{"formula": "the gas-phase dissociative electron attachment e⁻ + WH2F → WHF⁻ + H", "xc": "ωB97M-V//ωB97X-D3(BJ)", "remark": "not checked against measurements; a ground state's spin is unsure", "thermochemical onset at 0 K [eV]": 1.82}
{"formula": "the gas-phase dissociative ionization e⁻ + SnH3F → SnH3⁺ + F + 2 e⁻", "xc": "B2GP-PLYP-D3(BJ)//ωB97X-D3(BJ)", "remark": "not checked against measurements", "thermochemical onset at 0 K [eV]": 12.56}
{"formula": "gas-phase dissociative ionization e⁻ + MnMe → Mn⁺ + CH3 + 2 e⁻", "xc": "r2SCAN-D4//ωB97X-D3(BJ)", "remark": "not checked against measurements; a ground state's spin is unsure", "thermochemical onset at 0 K [eV]": 8.62}
{"formula": "the gas-phase dissociative ionization e⁻ + InO(OH) → InO + OH⁺ + 2 e⁻", "xc": "ωB97M-V//ωB97X-D3(BJ)", "remark": "not checked against measurements", "thermochemical onset at 0 K [eV]": 15.84}
{"formula": "gas-phase dissociative electron attachment e⁻ + TiCl3(NHMe) → TiCl2(NHMe)⁻ + Cl", "xc": "PBE0-D3(BJ)//ωB97X-D3(BJ)", "remark": "not checked against measurements", "thermochemical onset at 0 K [eV]": 2.89}
{"formula": "dissociative ionization of gaseous SiHBr2I into SiBr2I + H⁺ + 2 e⁻ by electron impact", "xc": "B2GP-PLYP-D3(BJ)//ωB97X-D3(BJ)", "remark": "not checked against measurements", "thermochemical onset at 0 K [eV]": 17.12}
{"formula": "dissociative ionization of gaseous TiH2Cl2 into TiHCl2 + H⁺ + 2 e⁻ by electron impact", "xc": "CCSD(T)//ωB97X-D3(BJ)", "remark": "not checked against measurements; some of this molecule's thresholds have a large triples correction", "thermochemical onset at 0 K [eV]": 15.93}
{"formula": "the gas-phase dissociative electron attachment e⁻ + TaHF → TaF⁻ + H", "xc": "B2GP-PLYP-D3(BJ)//ωB97X-D3(BJ)", "remark": "not checked against measurements; a ground state's spin is unsure", "thermochemical onset at 0 K [eV]": 2.20}
{"formula": "the gas-phase ion-pair formation e⁻ + Zn(nPr) → Zn⁺ + nPr⁻ + e⁻", "xc": "B2GP-PLYP-D3(BJ)//ωB97X-D3(BJ)", "remark": "not checked against measurements", "thermochemical onset at 0 K [eV]": 9.89}
{"formula": "gas-phase dissociative electron attachment e⁻ + Zn(NHMe)2 → Zn(NHMe)⁻ + NHMe", "xc": "CCSD(T)//ωB97X-D3(BJ)", "remark": "not checked against measurements", "thermochemical onset at 0 K [eV]": 2.17}
{"formula": "the gas-phase dissociative ionization e⁻ + EtCp → C7H8 (SMILES CCC1=CC=C[C]1) + H⁺ + 2 e⁻", "case": "parent molecule: ethylcyclopentadienyl radical", "xc": "r2SCAN-D4//ωB97X-D3(BJ)", "remark": "not checked against measurements", "thermochemical onset at 0 K [eV]": 18.30}
{"formula": "gas-phase dissociative electron attachment e⁻ + Hf(NEt2) → Hf + NEt2⁻", "xc": "PBE0-D3(BJ)//ωB97X-D3(BJ)", "remark": "not checked against measurements; an atom's spin-orbit lowering may be too small", "thermochemical onset at 0 K [eV]": 3.26}
{"formula": "gas-phase dissociative ionization e⁻ + AlF3(py) → AlF2(py)⁺ + F + 2 e⁻", "case": "py: pyridine", "xc": "PBE0-D3(BJ)//ωB97X-D3(BJ)", "remark": "not checked against measurements", "thermochemical onset at 0 K [eV]": 12.53}
{"formula": "gas-phase dissociative electron attachment e⁻ + Ga(tBu)3 → Ga(tBu)2 + tBu⁻", "xc": "ωB97M-V//ωB97X-D3(BJ)", "remark": "not checked against measurements", "thermochemical onset at 0 K [eV]": 2.70}
{"formula": "gas-phase dissociative ionization e⁻ + 1-C6H12 → CH3CH2CHCH2CHCH2 + H⁺ + 2 e⁻", "case": "parent molecule: 1-hexene", "xc": "r2SCAN-D4//ωB97X-D3(BJ)", "thermochemical onset at 0 K [eV]": 17.57}
{"formula": "gas-phase ion-pair formation e⁻ + Si(NMe2)(OMe)2 → Si(OMe)2⁺ + NMe2⁻ + e⁻", "xc": "r2SCAN-D4//ωB97X-D3(BJ)", "remark": "not checked against measurements", "thermochemical onset at 0 K [eV]": 9.87}
{"formula": "dissociative ionization of gaseous InH2 into InH + H⁺ + 2 e⁻ by electron impact", "xc": "PBE0-D3(BJ)//ωB97X-D3(BJ)", "remark": "not checked against measurements", "thermochemical onset at 0 K [eV]": 15.06}
{"formula": "gas-phase ion-pair process e⁻ + TaCl4(OCH2CF3) → TaCl4⁺ + OCH2CF3⁻ + e⁻", "xc": "PBE0-D3(BJ)//ωB97X-D3(BJ)", "remark": "not checked against measurements", "thermochemical onset at 0 K [eV]": 8.69}
{"formula": "gas-phase dissociative electron attachment e⁻ + InMe3(C2H4) → InMe2(C2H4)⁻ + CH3", "xc": "CCSD(T)//ωB97X-D3(BJ)", "remark": "not checked against measurements", "thermochemical onset at 0 K [eV]": 1.75}
{"formula": "gas-phase dissociative ionization e⁻ + InF3(thf) → InF2(thf)⁺ + F + 2 e⁻", "case": "thf: tetrahydrofuran", "xc": "PBE0-D3(BJ)//ωB97X-D3(BJ)", "remark": "not checked against measurements", "thermochemical onset at 0 K [eV]": 11.82}
{"formula": "gas-phase dissociative ionization e⁻ + Zn(OEt) → Zn + OEt⁺ (rearranged) + 2 e⁻", "xc": "r2SCAN-D4//ωB97X-D3(BJ)", "remark": "not checked against measurements", "thermochemical onset at 0 K [eV]": 7.66}
{"formula": "gas-phase dissociative electron attachment e⁻ + GeMe3(NEt2) → GeMe2(NEt2) + CH3⁻", "xc": "ωB97M-V//ωB97X-D3(BJ)", "remark": "not checked against measurements", "thermochemical onset at 0 K [eV]": 3.23}
{"formula": "loss of H⁻ from TiHCl2 on gas-phase electron attachment to leave neutral TiCl2", "xc": "r2SCAN-D4//ωB97X-D3(BJ)", "remark": "not checked against measurements", "thermochemical onset at 0 K [eV]": 1.82}
{"formula": "gas-phase ion-pair formation e⁻ + Sb(OMe)3 → Sb(OMe)2⁺ + OCH3⁻ + e⁻", "xc": "ωB97M-V//ωB97X-D3(BJ)", "remark": "not checked against measurements", "thermochemical onset at 0 K [eV]": 8.74}